crystal & space group & system & theory & result \\
\hline
GaAl₄BN₆ & P3 & - & HSE06 & cell length a 5.248 angstrom; unit-cell edge length c 4.851 angstrom \\
silicon ditelluride (SiTe₂) & - & 2D sheet & r2SCAN & cell length a 6.837 angstrom; lattice parameter b 8.872 angstrom; thickness excluding van der Waals radii 3.736 angstrom \\
VPt₃S₃Se₅ & Cm & - & r2SCAN+D3(BJ) & cell length a 12.59 angstrom; lattice parameter b 3.589 angstrom; unit-cell edge length c 12.44 angstrom; density 7.690 g cm⁻³; mean nearest-neighbor separation 2.431 angstrom; β (conventional cell) 120.0 deg \\
In₂GeSiO₇ & Cm & - & r2SCAN & cell length a 6.657 angstrom; lattice parameter b 8.730 angstrom; unit-cell edge length c 4.829 angstrom \\
Ge₈S₃SeTe₄ & Cm & substitutional Sb on the Ge site (Sb(Ge)) (site 6 of 8), doped with 12.5% antimony & PBEsol & cell length a 17.68 angstrom; lattice parameter b 4.015 angstrom; unit-cell edge length c 12.85 angstrom; average distance from the impurity site to the 3 nearest atoms 2.719 angstrom; volume change per atom -0.004 % \\
Rh₂Co₃Ni & P3m1 & - & PBEsol & cell length a 2.575 angstrom; unit-cell edge length c 12.20 angstrom; density 10.46 g cm⁻³; mean nearest-neighbor separation 2.468 angstrom; shortest interatomic distance d_min 2.412 angstrom \\
In₄Ga₃P₃As₄ & Cm & substitutional Zn on the In site (Zn(In)) (next to 3 As and 1 P), site fraction 1/12 & r2SCAN & cell length a 7.091 angstrom; lattice parameter b 4.097 angstrom; unit-cell edge length c 23.73 angstrom; average distance from the impurity site to the 4 nearest atoms 2.415 angstrom; volume change per atom -1.385 % \\
La₄AgGa & P4/mcc & substitutional Ba on the La site (Ba(La)), site fraction 1/16 & r2SCAN & cell length a 7.923 angstrom; unit-cell edge length c 5.888 angstrom; average distance from the impurity site to the 11 nearest atoms 3.697 angstrom; volume change per atom 2.854 % \\